Calculated properties

| crystal | space group | system | method | remark | result |
|---|---|---|---|---|---|
| epitaxial Al0.25Ga0.75N constrained to the in-plane lattice of its GaN(0001) substrate | - | Al atom (bonded to 3 N at 1.81 Å; 2.4 Å from the defect's centre; 3.4 Å into the Al0.25Ga0.75N from the interface at the N face (000-1) of GaN) at an N vacancy (charge +3; 4.1 Å into the Al0.25Ga0.75N from the interface at the N face (000-1) of GaN) in a stack | r²SCAN ΔSCF on HSE06 geometries | atoms' shifts narrowly missed their lab check; one small model of the interface; the alloy is an ordered stand-in; a final state kept from drawing electrons into an empty level; the frozen core made Al's shifts 12% off in test molecules | core-level Al 2p binding-energy shift (relative to the same atom without the defect) 1.67 eV |
| 4H-silicon carbide | #186 | magnesium substituting for silicon adjacent to phosphorus substituting for carbon, 4H polytype, charge -1, C3v symmetry, local vibrational mode: the 3rd highest of 5, mostly of atoms other than the defect's Mg, 2-fold degenerate, in a phonon gap | r2SCAN meta-GGA | - | share of the mode's kinetic energy (on a nearby Si, the lower in share of 2 such) 0.03 |
| β-Si3N4(0001) surface terminated with 6.0 NH2 and 6.0 NH per nm² | - | band of the scissor of NH2 bonded to Si (3 modes per cell) at the reacting site before the step N-H* + Si(nPr)(OMe)3 → N-Si(nPr)(OMe)2* + MeOH, A_cell = 1.5 nm² | DFT (PBEsol) | such values missed their lab check in r2SCAN+rVV10 | harmonic wavenumber (intensity-weighted mean) 1442 cm-1 |
| reaction Mo(CH2CHCH2)Cp(CO)2* → Mo(cyclo[CCHCHCHCH])(CH2CHCH2)(CO)2* + H* on Mo(321) precovered with 10.8 H per nm² | - | lateral cell area: 1.67 nm² | RPBE//rev-vdW-DF2 | the barrier may be too high, as the path starts above the reactants' lowest state; the barrier may be too low, as DFT didn't follow the whole path | energy of the transition state relative to the gas-phase reactant 1.08 eV |
| uncovered Co(0001) surface | - | reaction SiMe3(NMe2) → SiMe3* + NMe2* (dissociative adsorption), lateral cell area of 0.84 nm² | RPBE//r²SCAN+rVV10 | not checked against measurements | adsorption energy before reaction (negative if bound) 0.66 eV; reaction energy (from the separated reactants to the product) 1.00 eV |
| wurtzite ZnO | P63mc | S on O's site next to a vacancy of O, net spin 1 μB at charge +1 and 0 μB at charge 0 | HSE06 hybrid DFT | one charge is never the lowest (negative U); such barriers missed their lab check, and real ones can be far lower | Marcus capture barrier (electron capture at charge +1) 0.00 eV; classical capture barrier from the configuration-coordinate curves (hole capture at charge 0) 0.06 eV; Marcus capture barrier (hole capture at charge 0) 0.03 eV |
| wurtzite aluminum nitride | - | arsenic substituting for aluminum, charge +1, spin 1/2, about Cs symmetry, nucleus: Al with 4 N at 1.88 to 1.90 Å, 8.01 Å from the atom with the most spin, mean of 2 alike | PBEsol on HSE06 geometries | this charge is never the stable one; rough, as it's sensitive to the k-mesh; the isotropic part lacks core polarization | isotropic ²⁷Al hyperfine coupling a 7.97 MHz; axial ²⁷Al hyperfine coupling b (A∥ = a + 2b) 0.31 MHz |
| Si(110) surface with each topmost Si atom bonded to one H atom | - | etch step F2(g) → F (on the site's neighbour Si) + F (on the site's own Si), with the surface's Si-Si parted (the first reaction of F2 near the Si-Si back bond of (*Si)(*SiH)SiF2; once the site has reacted with 1 HF), 1.25 nm² slab model | HSE06-D3(BJ)//r²SCAN+rVV10 with a CCSD(T) cluster correction | not checked against measurements; its electronic state is in doubt | adsorption energy before reaction (negative if bound) -0.07 eV |